compound & case & theory & calculated smallest direct gap [eV] & measured \\
\hline
B1 SrSe & uniaxial [001] strain of -0.75% & GW (G₀W₀@PBEsol) & 4.037 & unstrained SrSe (NaCl type, Fm-3m): smallest direct gap 4.47 eV (single crystal, 2 K, direct gap at X point) \\
reidite-type HfSiO4 & - & HSE06@PBE & 7.142 & - \\